DFT results

MgCdHgTe3 (space group C2221) / PBEsol (remark: without LO-TO splitting) / top zone-centre optical mode: 253 cm^-1
RbCO (space group I4/mmm) / MACE-MPA-0 (machine-learned potential) (remark: without LO-TO splitting) / top zone-centre optical mode: 1909 cm^-1
C3H20N4S10 (space group Fmm2), at 0.5 GPa / MACE-MPA-0+D3(BJ) (machine-learned potential) (remark: without LO-TO splitting) / top zone-centre optical mode: 3124 cm^-1
AuNb6Zr (space group Amm2) / PET-MAD-S 1.6 (machine-learned potential) (remark: without LO-TO splitting) / top zone-centre optical mode: 224 cm^-1
As2SSe2 (space group R-3m) / rev-vdW-DF2 (remark: without LO-TO splitting) / top zone-centre optical mode: 257 cm^-1
GePb6C6Sn (space group R3m) / SevenNet-0 (machine-learned potential) (remark: without LO-TO splitting) / top zone-centre optical mode: 630 cm^-1
Pd5Pt2Co3 (space group P4/mmm) / PET-OMat-S (machine-learned potential) (remark: without LO-TO splitting) / top zone-centre optical mode: 234 cm^-1
TaLaPb2O6 (space group R-3) / SevenNet-l3i5 (machine-learned potential) (remark: without LO-TO splitting) / top zone-centre optical mode: 723 cm^-1
Zn3HgS2Te2 (space group R3m) / PET-MAD-S 1.6 (machine-learned potential) (remark: without LO-TO splitting) / top zone-centre optical mode: 320 cm^-1
Pb3SnS2SeTe (space group I4mm) / PET-MAD-S 1.6 (machine-learned potential) (remark: without LO-TO splitting) / top zone-centre optical mode: 208 cm^-1
Mg3PbSeTe3 (space group Pmm2) / PET-OMat-S+D3(BJ) (machine-learned potential) (remark: without LO-TO splitting) / top zone-centre optical mode: 274 cm^-1
Ta5Mo3 (space group P4/mmm) / PET-OMat-S (machine-learned potential) (remark: without LO-TO splitting) / top zone-centre optical mode: 220 cm^-1